First-principles data

1. Co3WTi4 in P4/mmm, No. 123: MACE-MPA-0 (machine-learned potential) lowest optical phonon at the zone centre (negative if imaginary) 59.41 cm⁻¹
2. HgCdSSe in Pmn2_1, No. 31, (100) slab, 4.2 Å slab: LDA (remark: doubtful: it includes the strain energy of another functional's geometry) surface energy 0.30 J/m2
3. GaIn3Fe2Se8 in C2, No. 5: PET-OMat-S (machine-learned potential) shear modulus (Hill average) 16.30 GPa, Young's modulus (Hill average) 41.24 GPa, highest zone-centre vibration of the computed cell 233.4 cm⁻¹, energy of mixing from FeIn2Se4 and FeGa2Se4 in the I-42m structure 3.161 meV/atom, Poisson's ratio (Hill average) 0.265, longitudinal speed of sound in a polycrystal 3.201 km/s
4. La2C2O in C2/c, No. 15, (010) slab, 8.6 Å slab: TM work function 2.14 eV
5. SrGe2P2 in R-3m, No. 166, C atom occupying a P lattice site, site fraction 1/14: r²SCAN density of states within about 0.4 eV of the Fermi level 0.095 states/eV per atom
6. Nb2SSe3 in P-6m2, No. 187, Ta atom occupying a Nb lattice site (site 1 of 3), site fraction 1/12: HSE06+D3(BJ) substitution energy -0.06 eV
7. Zn6CuPtBa2 in R-3m, No. 166: r²SCAN lattice constant a 6.625 Å, lattice constant c 17.21 Å, density 7.048 g/cm³, mean distance to the nearest neighbour 2.659 Å, shortest distance between two atoms 2.459 Å
8. PbCa in P4/mmm, No. 123: r²SCAN lattice constant a 3.593 Å, lattice constant c 4.580 Å, density 6.945 g/cm³, mean distance to the nearest neighbour 3.420 Å, shortest distance between two atoms 3.420 Å